Computed values

Calculations on Pt5GaAs (space group P4/mmm) with PBEsol yield a DOS within ~0.2 eV of E$_{F}$ of 0.162 states/eV per atom, a G$_{Hill}$ of 70.12 GPa, a VRH-averaged elastic modulus E of 190.7 GPa, a stiffness matrix element C11 of 294.9 GPa, a stiffness matrix element C12 of 203.7 GPa and a stiffness matrix element C13 of 190.8 GPa. With WC, we obtain for a sheet of NbSnSe$_{4}$ a DOS within ~0.2 eV of E$_{F}$ of 0.493 states/eV per atom. With PBEsol+SOC, we obtain for PtCo$_{2}$ (space group Fd$\bar{3}$m) a DOS within ~0.2 eV of E$_{F}$ of 1.395 states/eV per atom, a largest on-site spin moment of 1.755 μ_B and a largest absolute orbital contribution to an atom's magnetic moment of 0.103 μ_B. With PBEsol, we obtain for Pt$_{3}$CuGe$_{6}$ (space group R$\bar{3}$m) (on the lattice of Pt3CuSi6) a DOS within ~0.2 eV of E$_{F}$ of 0.286 states/eV per atom. Calculations on Ta4Pt5Pd (space group P4/mmm) (on the lattice of V4Pt5Pd) with PBEsol yield a DOS within ~0.2 eV of E$_{F}$ of 0.550 states/eV per atom. Calculations on MoPt$_{2}$ (space group Immm) (+2% biaxial strain in the (010) plane) with r2SCAN yield a DOS within ~0.2 eV of E$_{F}$ of 0.597 states/eV per atom, an average Fermi velocity of 5.286 10⁵ m/s, a total energy per atom referenced to zero strain of 14.31 meV atom⁻¹ and a half-trace of the in-plane stress tensor (compression negative) of 7.274 GPa. With vdW-DF-cx, we obtain for TaCo5Zn4 (space group P4/mmm) (on the lattice of TaPd5Zn4) a DOS within ~0.2 eV of E$_{F}$ of 1.472 states/eV per atom, a spin polarisation near the Fermi level of -59.71 % and a largest on-site spin moment of 1.337 μ_B. With PBEsol, we obtain for Nb5MnAu4 (space group P4/mmm) a DOS within ~0.2 eV of E$_{F}$ of 0.936 states/eV per atom, a G$_{Hill}$ of 51.18 GPa, a VRH-averaged elastic modulus E of 141.5 GPa, a stiffness matrix element C11 of 273.1 GPa, a stiffness matrix element C12 of 128.3 GPa and a stiffness matrix element C13 of 185.2 GPa. Calculations on SrAsF (space group Cmcm) with HSE06 (remark: doubtful: the k-mesh, or the interpolation on it, may be too coarse) yield a DOS within ~0.2 eV of E$_{F}$ of 0.152 states/eV per atom. Calculations on Sc$_{2}$ZrNiCu$_{2}$Al$_{3}$ (space group Amm2) (+2.25% biaxial strain in the (100) plane) with TASK yield a DOS within ~0.2 eV of E$_{F}$ of 0.387 states/eV per atom. With LDA+SOC, we obtain for Pt$_{5}$InGe (space group P4/mmm) a DOS within ~0.2 eV of E$_{F}$ of 0.483 states/eV per atom. With HSE06, we obtain for Ti$_{4}$GaC$_{2}$O (space group P$\bar{6}$m2) a DOS within ~0.2 eV of E$_{F}$ of 0.277 states/eV per atom. Calculations on Mn2Fe5Ni (space group P4mm) with HSE06 yield a DOS within ~0.2 eV of E$_{F}$ of 0.448 states/eV per atom, a spin polarisation near the Fermi level of -57.46 % and a largest on-site spin moment of 3.564 μ_B. Calculations on AlB$_{4}$NAs$_{4}$ (space group R3m) (at 5 GPa) with r2SCAN (remark: doubtful) yield a DOS within ~0.2 eV of E$_{F}$ of 0.091 states/eV per atom. With vdW-DF-C09, we obtain for V3PbC (space group Cmcm) a DOS within ~0.2 eV of E$_{F}$ of 0.701 states/eV per atom. Calculations on α-Sr$_{2}$VO$_{4}$ (-1.5% biaxial strain in the (100) plane) with LAK yield a DOS within ~0.2 eV of E$_{F}$ of 0.283 states/eV per atom, a spin polarisation near the Fermi level of 99.45 % and a largest on-site spin moment of 0.994 μ_B. With PBEsol, we obtain for RbPtF$_{6}$ (space group R$\bar{3}$m) a DOS within ~0.2 eV of E$_{F}$ of 1.505 states/eV per atom. With PBEsol, we obtain for Ba$_{2}$Ni$_{3}$O$_{5}$ (space group Immm) (on the lattice of Ba2Cu3O5) a DOS within ~0.2 eV of E$_{F}$ of 0.928 states/eV per atom and a spin polarisation near the Fermi level of -41.44 %. With LDA, we obtain for HfPtAu$_{7}$ (space group Imm2) a DOS within ~0.2 eV of E$_{F}$ of 0.500 states/eV per atom. Calculations on Ag$_{3}$Hg (space group Pm$\bar{3}$m) with LDA yield a DOS within ~0.2 eV of E$_{F}$ of 0.256 states/eV per atom and an average Fermi velocity of 12.54 10⁵ m/s. Calculations on TiNi$_{3}$ (space group Pmmn) with PBEsol (remark: doubtful: the average over energy may be far from the value at the Fermi level itself, and can even change the other way) yield a DOS within ~0.2 eV of E$_{F}$ of 0.495 states/eV per atom. With HSE06, we obtain for ditantalum nitride (Ta$_{2}$N) (space group P$\bar{3}$1m) (+1.5% biaxial strain in the (0001) plane, other dimensions held) a DOS within ~0.2 eV of E$_{F}$ of 0.264 states/eV per atom, a total energy per atom referenced to zero strain of 12.67 meV atom⁻¹ and a half-trace of the in-plane stress tensor (compression negative) of 10.02 GPa. Calculations on TaPtSe$_{4}$ (space group P$\bar{3}$m1) with HSE06+D3(BJ) yield a DOS within ~0.2 eV of E$_{F}$ of 0.266 states/eV per atom. Calculations on AgCuCl$_{6}$ (space group R$\bar{3}$) with LDA (remark: doubtful: it relaxed to a cell whose proportions differ from the given one's by over 8%) yield a DOS within ~0.2 eV of E$_{F}$ of 1.291 states/eV per atom.